| Formula | Symmetry | Theory | Result |
|---|---|---|---|
| La$_3$AuIn$_3$ | #12 | DFT-r2SCAN | field gradient Vzz (Au) 17.9 ×10²¹ V/m²; field gradient's asymmetry (Au) 0.19; quadrupole coupling size (Au) 237 MHz; highest NQR line (Au) 119 MHz |
| Cs$_2$HgB$_9$Se$_9$ | #2 | DFT-r2SCAN | field gradient Vzz (Hg) 58.4 ×10²¹ V/m²; field gradient's asymmetry (Hg) 0.29; quadrupole coupling size (Hg) 547 MHz; highest NQR line (Hg) 277 MHz |
| La$_8$PdAu$_2$ | #12 | DFT-r2SCAN | field gradient Vzz (Au) 22.6 ×10²¹ V/m²; field gradient's asymmetry (Au) 0.39 |
| IrZn4 | I4/m | DFT-r2SCAN | field gradient Vzz (Ir) 11.4 ×10²¹ V/m²; field gradient's asymmetry (Ir) 0.00; quadrupole coupling size (Ir) 224 MHz; highest NQR line (Ir) 112 MHz |
| La3Si | Pnma | DFT-r2SCAN | field gradient Vzz (Si) 1.43 ×10²¹ V/m²; field gradient's asymmetry (Si) 0.96 |
| Ag3OsBr2F6 | C2/m | DFT-r2SCAN | field gradient Vzz (Os) 4.86 ×10²¹ V/m²; field gradient's asymmetry (Os) 0.86; quadrupole coupling size (Os) 101 MHz; highest NQR line (Os) 56.4 MHz |
| HgMn(SeCN)4 | I-4 | DFT-r2SCAN | field gradient Vzz (Hg) 4.00 ×10²¹ V/m²; field gradient's asymmetry (Hg) 0.00; quadrupole coupling size (Hg) 37.4 MHz; highest NQR line (Hg) 18.7 MHz |
| ScRhIr$_2$B$_2$ | #65 | DFT-r2SCAN | field gradient Vzz (Ir) -8.32 ×10²¹ V/m²; field gradient's asymmetry (Ir) 0.97; quadrupole coupling size (Ir) 164 MHz; highest NQR line (Ir) 94.1 MHz; field gradient's asymmetry (B) 0.06 |
| Pt2CuSn4 | R-3m | DFT-r2SCAN | field gradient Vzz (Pt) -3.55 ×10²¹ V/m²; field gradient's asymmetry (Pt) 0.00 |
| Hf$_2$NbPt | #123 | DFT-r2SCAN | field gradient Vzz (Pt) -30.9 ×10²¹ V/m²; field gradient's asymmetry (Pt) 0.00 |
| VCoIr$_2$ | #123 | DFT-r2SCAN | field gradient Vzz (Ir) 11.8 ×10²¹ V/m²; field gradient's asymmetry (Ir) 0.18; quadrupole coupling size (Ir) 233 MHz; highest NQR line (Ir) 117 MHz |
| Nb6PdPt | I4/mmm | DFT-r2SCAN | field gradient Vzz (Pt) -15.2 ×10²¹ V/m²; field gradient's asymmetry (Pt) 0.00 |
| Sr2Ag4AuZn3 | P-4m2 | DFT-r2SCAN | field gradient Vzz (Au) 8.45 ×10²¹ V/m²; field gradient's asymmetry (Au) 0.00 |
| Pd$_9$PtAl$_2$ | #123 | DFT-r2SCAN | field gradient Vzz (Pt) -6.32 ×10²¹ V/m²; field gradient's asymmetry (Pt) 0.00 |
| Nb$_{12}$IrAl$_3$ | #47 | DFT-r2SCAN | field gradient Vzz (Ir) 0.74 ×10²¹ V/m²; field gradient's asymmetry (Ir) 0.41; quadrupole coupling size (Ir) 14.6 MHz; highest NQR line (Ir) 7.51 MHz |
| Rb$_3$OsO$_4$(OH)$_2$ | #11 | DFT-r2SCAN | field gradient Vzz (Os) -12.6 ×10²¹ V/m²; field gradient's asymmetry (Os) 0.62; quadrupole coupling size (Os) 263 MHz; highest NQR line (Os) 140 MHz |